Calculations on the (010) BaSbBr surface [Fdd2, #43] (10.2 Å slab) with PW91 yield a specific surface energy of 0.28 J/m². With PBE+D3(BJ), we obtain for Sb substituting for Se (site 2 of 3) in In3GaSe3S [P3m1] (under -1.5% of biaxial strain in the (0001) plane (on the ordered crystal's own axes), 8.33% Sb) (remark: doubtful: the moment doesn't fit the electron count, so bands are partly filled on this k-mesh) a total spin moment per cell of 0.556 μB and a max. atomic spin moment m<sub>s</sub> of 0.064 μB. Calculations on the (0001) dhcp aluminium surface (16.5 Å slab) with GGA-PBEsol yield a ⟨d<sub>NN</sub>⟩ of 2.824 Å, a separation of the film's two opposite outermost atomic planes of 14.22 Å and a shortest interatomic distance of 2.824 Å. With PBE+D3(BJ), we obtain for neutral Mo on the Ta site (MoTa) in MoTaSe<sub>4</sub> [P-6m2, #187] (biaxially strained by -0.75% in the (0001) plane, cell of 24 atoms) (remark: doubtful) an average DOS within approximately ±0.4 eV of the Fermi level of 0.323 states/eV per atom. Calculations on a (010) film of TiMo (about 9 Å thick ({110} on the underlying cubic axes), with Ta for the outermost Ti) with GGA-PBEsol yield a vacuum work function of 4.90 eV. Calculations on the (110) PaYO<sub>4</sub> surface [I4<sub>1</sub>/amd, #141] (5.7 Å slab) with GGA-PBEsol yield an ionization energy of 4.64 eV. Calculations on the (111) Ru<sub>3</sub>Pd surface [Pm-3m, #221] (13.1 Å slab) with r²SCAN+rVV10 yield a vacuum work function of 5.15 eV. Calculations on a neutral missing P atom (VP) (7-fold site) in Sr<sub>3</sub>P<sub>4</sub> [P1, #1] (28-atom supercell) with r2SCAN meta-GGA yield a mean outward displacement of first-shell atoms from the defect site of -0.084 Å and a largest host-atom relaxation distance of 0.233 Å. Calculations on NbTi<sub>2</sub>N<sub>3</sub> [I4/mmm, #139] with PET-OMAD-S (machine-learned potential) yield an average volume per atom of 9.7 A^3/atom. Calculations on the (010) FeCo surface [Cmme, #67] (6.0 Å slab) with GGA-PBE yield an average DOS within approximately ±0.2 eV of the Fermi level of 1.002 states/eV per atom, a degree of spin polarisation around E<sub>F</sub> of -69.03 % and a max. atomic spin moment m<sub>s</sub> of 2.737 μB. With GGA-PBE, we obtain for Co at the Ni position (CoNi) (site 2 of 3) in Ni<sub>3</sub>PtSi<sub>4</sub> [Pm, #6] (doped with 8.33% cobalt, biaxially strained by -1.2% in the ordered crystal's own (010) plane) an average DOS within approximately ±0.4 eV of the Fermi level of 0.299 states/eV per atom. With PBE+D3, we obtain for a 2D sheet of InS (indium(II) sulfide) [P6<sub>3</sub>/mmc, #194] (N = 3 layers) an ionization energy of 5.83 eV. Calculations on V3Cr [Fm-3m] with MACE-MPA-0 (machine-learned potential) yield an enthalpy of formation of -0.04 eV per atom. With DFT-LDA, we obtain for a (110) slab of MoB (molybdenum monoboride) [I4<sub>1</sub>/amd, #141] (5.5 Å slab) a specific surface energy of 3.32 J/m². With GGA-PBE, we obtain for As at the Ge position (AsGe) (next to 3 Ge and 1 Si) in ordered Si<sub>0.5</sub>Ge<sub>0.5</sub> [P2<sub>1</sub>/m, #11] (-1.2% (001) biaxial strain ({110} of the parent cubic lattice), 1 out of 16 replaced) a substitution energy E<sub>sub</sub> of 0.52 eV. Experimentally, AlTa (phase not stated) has a formation enthalpy of -19.2 kcal/mol (298 K). Calculations on AlTa [P4/mmm, #123] with SevenNet-l3i5 (machine-learned potential) yield an enthalpy of formation of -0.28 eV per atom. With PBE+D3, we obtain for a neutral missing Sn atom (VSn) (6-fold site) in spinel tritin tetranitride [Fd-3m, #227] (28-atom supercell) a total spin moment per cell of 4 μB and a max. atomic spin moment m<sub>s</sub> of 0.215 μB. Calculations on a neutral missing Te atom (VTe) (next to 3 Tl) in GaTlGe<sub>2</sub>Te<sub>2</sub> [R3m, #160] (pure-element reservoirs, 24-atom supercell) with PET-OMat-S+D3(BJ) (machine-learned potential) yield an E<sub>f</sub> of 0.75 eV. Calculations on Sn substituting for Sb in Sc6FeSb2 [P-62m] (1 in 6) with GGA-PBEsol yield an average DOS within approximately ±0.4 eV of the Fermi level of 0.985 states/eV per atom. Calculations on InScO3 [C2/m] with PBE0 yield a calculated energy gap of 5.31 eV. With GGA-PBE, we obtain for the (101) In<sub>2</sub>Zn surface [I4/mcm, #140] (6.3 Å slab) a vacuum work function of 4.05 eV. Experimentally, undoped BaSnO3 (perovskite, Pm-3m) has a band gap of 3.0 eV (approximate). Calculations on Nb at the Sn position (NbSn) in cubic barium metastannate [Pm-3m, #221] (sublattice concentration 1/7) with GGA-PBE yield a calculated largest gap near E<sub>F</sub> of 1.197 eV and a calculated HOMO-LUMO gap of 0.000 eV. Calculations on a sheet of InSbSe3 [R3m] (2 layers) with r²SCAN+D4 yield an energy of cleavage of 0.27 J/m². Calculations on the neutral H interstitial (H<sub>i</sub>) in SnPbSSe [R3m, #160] (pure-element reservoirs, 28-atom supercell) with PET-OMat-S (machine-learned potential) yield an E<sub>f</sub> of 0.95 eV. Calculations on the (110) TaTiSi<sub>4</sub> surface [F222, #22] (8.3 Å slab) with GGA-PBE yield an average DOS within approximately ±0.2 eV of the Fermi level of 0.570 states/eV per atom. Calculations on a (001) slab of NaSbO<sub>2</sub> (sodium metaantimonite) [C2/c, #15] (6.6 Å slab) with GGA-PBEsol yield a specific surface energy of 0.48 J/m². With GGA-PBEsol, we obtain for a sheet of TaIrTe4 [Pmn21] (2 layers) a calculated energy gap of 0.00 eV. With GGA-PBEsol, we obtain for ZnHgSeTe [P3m1, #156] a unit cell dimension a of 4.302 Å, a unit cell dimension c of 7.056 Å, a theoretical density of 6.938 g/cm^3, a ⟨d<sub>NN</sub>⟩ of 2.543 Å and a shortest interatomic distance of 2.438 Å. With r²SCAN+rVV10, we obtain for As at the Te position (AsTe) (site 2 of 2) in MoW<sub>3</sub>Se<sub>6</sub>Te<sub>2</sub> [P3m1, #156] (sublattice concentration 1/8) (remark: doubtful: it includes the strain energy of another functional's geometry) a substitution energy E<sub>sub</sub> of 0.45 eV. With GGA-PBEsol, we obtain for a (100) slab of TiAl (titanium monoaluminide) [P4/nmm, #129] (5.6 Å slab) an average DOS within approximately ±0.2 eV of the Fermi level of 0.963 states/eV per atom. Calculations on a neutral Mn vacancy in MnO [R-3m] (28-atom cell, Mn-rich) with r²SCAN+rVV10 yield an E<sub>f</sub> of 1.93 eV. Calculations on Ga substituting for Si (next to 4 Ge) in SnGe7Si2 [R3m] (25% Ga) with GGA-PBE yield an average DOS within approximately ±0.4 eV of the Fermi level of 0.126 states/eV per atom.